Task: estimate the r²SCAN-L result for W substituting for Ti in L12 TiPt3 (space group Pm-3m) (1 in 8) (remark: doubtful).
Answer: mean density of states in a window of roughly ±0.4 eV centred on E_F 0.940 states/eV per atom

Task: estimate the rSCAN result for PbSnLa2Cs2F12 (space group P3).
Answer: average electron effective mass 0.91 m_0

Task: estimate the mBEEF result for a sheet of Ta3Mo3S5NSe6 (far pair).
Answer: mean density of states in a window of roughly ±0.4 eV centred on E_F 0.462 states/eV per atom

Q: What does hybrid DFT (HSE06) give for a (100) film of YScGa (about 8 Å thick (on the ordered crystal's own axes), with Cd for the outermost Ga)?
A: The workfunction is 3.6 eV.

Q: What does hybrid DFT (HSE06) give for the (100) surface of Pt2Pd2Ni5 (space group C2/m) (5.2 Å film)?
A: The computed E_gap is 0.0 eV.

Q: What does vdW-DF2 give for the (100) surface of In2ZnRh2 (space group P4/mbm) (9.8 Å thick) (remark: doubtful: it includes the strain energy of another functional's geometry)?
A: The surface energy σ is 1.1 J m⁻².

Q: What does PET-MAD-S 1.6 (machine-learned potential) give for the (001) surface of Mo2V (space group Cmcm) (13.0 Å thick)?
A: The surface energy σ is 3.0 J m⁻².

Task: estimate the DFT (PBEsol) result for the (110) surface of Cu5Pd4 (space group I4/mmm) (11.3 Å thick).
Answer: surface energy σ 1.8 J m⁻²

Q: What does DFT (PBEsol) give for CdHgSeTe (space group R3m)?
A: The computed E_gap is 0.0 eV.

Q: What does DFT (PBEsol) give for the (10-10) surface of Y2Fe3Al (space group P63/mmc) (8.9 Å film)?
A: The mean density of states in a window of roughly ±0.2 eV centred on E_F is 1.048 states/eV per atom, the degree of spin polarisation around E_F is -32.86 % and the largest on-site spin moment is 2.091 Bohr magnetons.

Q: What does PET-OMAD-S (machine-learned potential) give for Te-site Cl in Ga2Se2Te (space group I41md) (1/8 substitution)?
A: The substitution energy E_sub is -0.5 eV.

Task: estimate the hybrid DFT (HSE06) result for a neutral Te vacancy in SrLaAgS2Te (space group Cmcm) (36-atom cell).
Answer: computed largest eigenvalue gap in the neighborhood of the Fermi level 1.585 eV and computed E_LUMO − E_HOMO 1.585 eV

Q: What does MACE-MPA-0 (machine-learned potential) give for a neutral Ge-site vacancy (site 2 of 11) in Sn2Ge11Si3 (space group Pm) (32-atom cell, chemical potentials of the pure elements) (remark: doubtful: a label or description may not fit the structure that was computed)?
A: The formation energy E_f is 1.1 eV.

Task: estimate the DD-r²SCANH result for O-site P (site 4 of 4) in LiInW2O8 (lithium indium tungstate) (space group C2/c) (1/32 substitution).
Answer: computed largest eigenvalue gap in the neighborhood of the Fermi level 2.972 eV, computed E_LUMO − E_HOMO 2.972 eV, net spin magnetic moment per cell 1 Bohr magnetons and largest on-site spin moment 0.481 Bohr magnetons

Task: estimate the optB88-vdW result for a neutral Br vacancy in Li2HgBr4 (space group P-42m) (28-atom cell).
Answer: computed largest eigenvalue gap in the neighborhood of the Fermi level 1.639 eV and computed E_LUMO − E_HOMO 0.089 eV

Q: What does MGGAC give for TaTi3CrC5 (space group R3m)?
A: The mean density of states in a window of roughly ±0.4 eV centred on E_F is 0.257 states/eV per atom, the degree of spin polarisation around E_F is 41.82 % and the largest on-site spin moment is 2.422 Bohr magnetons.